First-principles data

| Crystal | Symmetry | Method | Formation energy [eV/atom] |
|---|---|---|---|
| Be2ZnSSe2 | Cmc21 | PET-MAD-S 1.6 (machine-learned potential) | -0.99 |
| Na2CoS2 | Ibam | GGA-PBEsol | -0.74 |